Calculated properties

| compound | case | method | result |
|---|---|---|---|
| F-terminated Si(111) with one F per top-layer Si atom | etch step (*Si)3Si• + HBr(g) → (*Si)3SiBr + H(g) (the dangling bond taking Br from HBr), A = 1.15 nm² per surface cell | r2SCAN+rVV10 | ZPE(TS) − ZPE(adsorbed state) -0.15 eV; ZPE correction to E_TS (referenced to separated reactants) -0.12 eV; ZPVE correction to the adsorption energy before reaction 0.03 eV; zero-point correction to ΔE_r, non-interacting reactants to non-interacting products -0.13 eV |
| α-cristobalite SiO2(101) with 4.9 single silanols per nm² | etch step (*O)3SiF + HF(g) + MeOH(g) → (*O)2SiF2 + *OH + CH3OH(g) (HF breaking the Si-O back bond, with MeOH as the proton's relay), 1.63 nm² cell | r2SCAN+rVV10 | ΔE_ZPE, adsorbed reactant to TS -0.03 eV; zero-point vibrational energy (ZPVE) contribution to the transition state energy relative to isolated reactants 0.10 eV; ΔZPE for co-adsorption of both molecules prior to reaction 0.13 eV; ZPVE term in ΔE_r (sep. reactants → sep. products) 0.09 eV |
| adsorbate-free Si(001)-(2×1) | reaction Si3H8(g) → SiH(SiH3)2* + H* (dissociative adsorption; SiH(SiH3)2 goes to the Ge atom and H to the Si atom) at neighbouring atoms of two dimers in one row (bare Si and bare Ge), lateral cell area of 2.36 nm² | r2SCAN+rVV10 | change in activation energy on including ZPE, with the adsorbed state as the initial state -0.05 eV; zero-point vibrational energy (ZPVE) correction to the TS energy, relative to the separated reactants -0.04 eV; change in zero-point energy on adsorption, before reaction 0.00 eV |